Computed values

Formula & Symmetry & System & Method & Remark & Result & expt. \\
\hline
In4As3P & P-43m & - & PBEsol & - & volume 27.5 Å³/atom & - \\
CaGe & - & (001) film, about 8 Å thick, with Sc for the outermost Ca & PBEsol+U & - & WF 3.90 eV & - \\
N₃Ti₂Zr & P3̄m1, no. 164 & - & r²SCAN & - & DOS near E_F (about ±0.4 eV) 0.380 states/eV per atom & - \\
α-lithium aluminium oxide & R3̄m, no. 166 & (112̄0) facet, thickness t = 8.5 Å & PBE+D3(BJ) & doubtful: it includes the strain energy of another functional's geometry & surface energy σ 2.45 J/m² & - \\
alpha-MgCl2 & R-3m & - & LDA & - & enthalpy of formation -2.01 eV/atom & formation enthalpy = -153.28 kcal/mol (chloromagnesite) \\
boron monophosphide (BP) & P6₃/mmc, no. 194 & free-standing 2D crystal, 1 layer thick & rSCAN & - & electron affinity χ 4.27 eV & - \\
GaInSe₂ & - & free-standing 2D crystal & PBEsol & - & CBM effective mass 0.17 m₀ & - \\
BiSb₃Se₂Te₄ & Cm, no. 8 & neutral Bi antisite on the Se site (Bi_Se) (6-fold site), vs. pure elements, 30 atoms/cell & PBE+D3(BJ) & - & E_f 1.49 eV & - \\
β-NOTa & - & (001) facet, thickness t = 10.3 Å & SevenNet-0 (machine-learned potential) & - & surface energy σ 1.49 J/m² & - \\
MgSe₂Zn & R3̄m, no. 166 & neutral native Mg interstitial (Mgᵢ), 28-atom simulation cell & r²SCAN & - & greatest distance moved by any host atom 2.868 angstrom & - \\
Ge₃Si & P6₃mc, no. 186 & substitutional Al impurity at the Ge site (Al_Ge) (next to 1 Ge and 3 Si), 16.7% Al-doped, under -1.6% (0001) epitaxial strain & PBEsol & - & lattice constant a 3.903 angstrom; lattice parameter c 13.39 angstrom; average distance from the impurity site to the 4 nearest atoms 2.466 angstrom; volume change per atom 2.414 % & - \\
Bi₃SbTe₆ & Pm, no. 6 & free-standing 2D crystal, N = 2 layers & PBE+D3(BJ) & doubtful & energy of cleavage 0.36 J/m² & - \\
C₃Nb₂TaV & R3m, no. 160 & neutral vacant Ta site (Va_Ta), vs. pure elements, 28 atoms/cell & PBEsol & doubtful: it includes the strain energy of another functional's geometry & E_f 5.70 eV & - \\
matlockite-type BrFSr & P4/nmm, no. 129 & - & rVV10 & - & computed E_gap 4.90 eV & - \\
HfS₃TeZr & Cm, no. 8 & - & r2SCAN+D3(BJ) & - & mean interlayer spacing ⟨d⟩ 6.287 angstrom & - \\
Mo₃ReS₈ & Pmm2, no. 25 & substitutional Cr impurity at the Mo site (Cr_Mo) (site 3 of 3), sublattice concentration 1/6 & PBE+D3(BJ) & doubtful & lattice constant a 3.116 angstrom; unit-cell edge length b 12.03 angstrom; lattice parameter c 5.423 angstrom; average distance from the impurity site to the 6 nearest atoms 2.318 angstrom; volume change per atom -1.292 % & - \\